Computed values

Compound & Space group & Theory & Remark & Mixing energy relative to Cs$_2$SnI$_6$ and Rb$_2$SnI$_6$ in the Fm$\bar{3}$m structure [meV/atom] \\
\hline
SnRbCsI$_6$ & F$\bar{4}$3m, #216 & WC & doubtful: it includes the strain energy of another functional's geometry & 0.130 \\